| Compound | System | Method | Remark | ¹¹⁵In NMR quadrupolar coupling parameter C_Q [MHz] | Asymmetry ηQ of the quadrupole coupling tensor |
|---|---|---|---|---|---|
| amorphous InGaZnO4 with a low mass density of 5.53 g cm⁻³ | In atom (bonded to 5 O; 3.70 Å from the defect) at interstitial H (charge -1; as H on metal; nearest metals Zn at 1.6 Å, Zn at 1.7 Å, Zn at 2.9 Å, Zn at 3.1 Å and In at 3.3 Å) | r2SCAN | such values missed their lab check, which had only other elements; a learned potential made the glass; usually not the lowest form at this charge | 284 | 0.04 |